DFT results

crystal & case & method & remark & PL FWHM (0 K, hole capture, initial charge +2) [eV] \\
\hline
m-HfO2 & point defect C_O, O sublattice position coordinated by 3 Hf atoms, mean separation 2.08 Å, total spin magnetization 1 μB (charge state +3), 0 μB (charge state +2) & DD-r2SCAN & it has rearranged away from the named sites; one charge is never the lowest (negative U); the spin is unsure; the host also self-traps holes; such values missed their lab check & 0.57 \\